Calculated properties

HSE06 gives a vacant Al site near the interface of SiO₂ on both polar faces of Al₀.₂₅Ga₀.₇₅N (3.9 Å into Al₀.₂₅Ga₀.₇₅N from interface 2, N-face Al₀.₂₅Ga₀.₇₅N (000-1) / SiO₂, 4-fold N coordination) (remark: one site in one model; this method missed its lab check) an isotropic 14N hyperfine parameter at the most spin-polarized atom in charge state -2 of 32.6 MHz. HSE06 predicts that N on O's site near the interface of SiO2 on the polar faces of GaN (6.0 Å into the amorphous SiO2 from interface 2, the N face, (000-1), of GaN against SiO2, at a site bonded to 2 Si) (remark: one site in one model; this method missed its lab check) has an isotropic 14N hyperfine parameter at the most spin-polarized atom in charge state 0 of 25.4 MHz.